Calculated properties

A neutral indium vacancy (4-fold site) in In$_3$Au$_3$PdSn$_2$ (space group P3m1) (cell size N$_{atoms}$ = 36) was studied in r²SCAN+SOC, where its density of states within about 0.4 eV of the Fermi level equals 0.359 states/eV per atom. HfZrSi2 (space group Amm2) was studied in DFT (PBEsol), where its density of states within about 0.4 eV of the Fermi level equals 0.317 states/eV per atom. Within hybrid DFT (HSE06), Ca$_2$TiNi$_3$As$_4$ (space group C222) is found to have a density of states within about 0.4 eV of the Fermi level of 0.335 states/eV per atom. Within r²SCAN+rVV10, Sc$_4$RhPd$_2$In (space group R$\bar{3}$m) is found to have a density of states within about 0.4 eV of the Fermi level of 0.578 states/eV per atom. Ta$_8$BiS$_{15}$ (space group R3m) was studied in HSE12s, where its density of states within about 0.4 eV of the Fermi level equals 0.411 states/eV per atom. Within DFT (r2SCAN), TiFe$_3$Al$_2$ (space group P4/mmm) is found to have a density of states within about 0.4 eV of the Fermi level of 0.712 states/eV per atom, a spin polarisation near the Fermi level of -41.22 % and a largest spin moment on one atom of 1.979 μB. Fe$_2$Ir$_4$GaAl (space group P4/mmm) was studied in DFT (PBEsol), where its density of states within about 0.4 eV of the Fermi level equals 0.774 states/eV per atom, its spin polarisation near the Fermi level equals -64.33 % and its largest spin moment on one atom equals 3.147 μB. Cobalt at the palladium position in Nb$_2$MnPd (space group P4/mmm) (1/8 substitution) was studied in r²SCAN+rVV10, where its density of states within about 0.4 eV of the Fermi level equals 0.727 states/eV per atom. Within SOGGA, a neutral Co-on-Zn antisite in Y2CoZn (space group P4/mmm) (32-atom cell) is found to have a density of states within about 0.4 eV of the Fermi level of 0.810 states/eV per atom, a spin polarisation near the Fermi level of -10.49 %, a net spin moment of the cell of 4.566 μB and a largest spin moment on one atom of 0.906 μB. S substituting for Sb in HgSbP (space group P3m1) (1 in 9) was studied in DFT (PBEsol), where its density of states within about 0.4 eV of the Fermi level equals 0.352 states/eV per atom. AuB (space group Fmmm) was studied in MVS, where its density of states within about 0.4 eV of the Fermi level equals 0.250 states/eV per atom. Within r²SCAN-L, a neutral Pd vacancy (site 3 of 4) in Pd9Ag2Sn (space group P4/mmm) (24-atom cell) is found to have a density of states within about 0.4 eV of the Fermi level of 0.831 states/eV per atom. A neutral tantalum-on-niobium antisite in TaNb$_4$Si$_3$ (space group C2/c) (cell size N$_{atoms}$ = 32) was studied in HISS, where its density of states within about 0.4 eV of the Fermi level equals 0.394 states/eV per atom. A neutral iron-on-manganese antisite in MnFeGa (space group I4mm) (cell size N$_{atoms}$ = 27) was studied in DFT (r2SCAN), where its density of states within about 0.4 eV of the Fermi level equals 1.003 states/eV per atom, its spin polarisation near the Fermi level equals -23.18 %, its net spin moment of the cell equals 41.64 μB and its largest spin moment on one atom equals 2.761 μB. Al$_5$N$_2$AsSb$_2$ (space group Imm2) was studied in TASK, where its density of states within about 0.4 eV of the Fermi level equals 0.192 states/eV per atom. Y$_2$BiO$_2$ (space group I4/mmm) was studied in r²SCAN+SOC, where its density of states within about 0.4 eV of the Fermi level equals 0.128 states/eV per atom. Within vdW-DF3-opt2, molybdenum at the titanium position (next to 6 Al and 6 Ti) in TiAl (space group Pmma) (1/16 substitution) is found to have a density of states within about 0.4 eV of the Fermi level of 0.951 states/eV per atom. Within rev-vdW-DF2, a neutral tantalum vacancy in Ta$_3$In (space group Pm$\bar{3}$n) (cell size N$_{atoms}$ = 32) is found to have a density of states within about 0.4 eV of the Fermi level of 1.118 states/eV per atom. Iridium at the strontium position in Sr$_2$CuO$_3$ (space group Immm) (1/10 substitution) was studied in vdW-DF3-opt2, where its density of states within about 0.4 eV of the Fermi level equals 0.293 states/eV per atom. Within HSE06+D3(BJ), tellurium at the selenium position in 1T-VSe$_2$ (1/18 substitution) is found to have a density of states within about 0.4 eV of the Fermi level of 0.255 states/eV per atom, a spin polarisation near the Fermi level of 41.95 %, a net spin moment of the cell of 10.19 μB and a largest spin moment on one atom of 1.617 μB. Within hybrid DFT (HSE06), Ni5Si2 (space group P2/m) is found to have a density of states within about 0.4 eV of the Fermi level of 0.315 states/eV per atom. Silver at the molybdenum position in MAX-phase Mo$_2$GaC (doped with 25% silver) was studied in HISS, where its density of states within about 0.4 eV of the Fermi level equals 0.417 states/eV per atom. Niobium at the zirconium position in ZrNiGa (space group P$\bar{6}$2m) (1/9 substitution) was studied in r²SCAN+SOC, where its density of states within about 0.4 eV of the Fermi level equals 0.447 states/eV per atom. PdAuBi6 (space group R-3) was studied in DFT (PBEsol), where its density of states within about 0.4 eV of the Fermi level equals 0.478 states/eV per atom. Silicon at the gallium position in Co$_2$Ga$_2$Sn (space group P$\bar{3}$m1) (doped with 16.7% silicon) was studied in DFT (PBEsol), where its density of states within about 0.4 eV of the Fermi level equals 0.646 states/eV per atom. Barium at the lanthanum position (next to 4 Ga and 10 La) in La$_8$FeGa$_2$ (space group P$\bar{1}$) (1/24 substitution) was studied in DFT (PBEsol), where its density of states within about 0.4 eV of the Fermi level equals 0.995 states/eV per atom. Within TM, a neutral oxygen interstitial defect in Ag$_{14}$GaGe (space group Amm2) (cell size N$_{atoms}$ = 32) is found to have a density of states within about 0.4 eV of the Fermi level of 0.280 states/eV per atom. Within r²SCAN+SOC, La$_2$Au$_4$GaGe$_3$ (space group P$\bar{4}$m2) is found to have a density of states within about 0.4 eV of the Fermi level of 0.345 states/eV per atom. ScNbCo$_4$ (space group F$\bar{4}$3m) was studied in vdW-DF-cx, where its density of states within about 0.4 eV of the Fermi level equals 1.296 states/eV per atom. Within DFT (r2SCAN), a neutral titanium vacancy (next to 10 Al and 2 Ti) in Ti$_4$NiAl$_7$ (space group Immm) (cell size N$_{atoms}$ = 36) is found to have a density of states within about 0.4 eV of the Fermi level of 0.565 states/eV per atom. Within hybrid DFT (HSE06), Cu$_3$BiS$_4$ (space group P$\bar{4}$3m) is found to have a density of states within about 0.4 eV of the Fermi level of 0.329 states/eV per atom. Within DFT (r2SCAN), a neutral tungsten-on-niobium antisite in Nb$_3$W$_4$ (space group R3) (cell size N$_{atoms}$ = 35) is found to have a density of states within about 0.4 eV of the Fermi level of 0.542 states/eV per atom.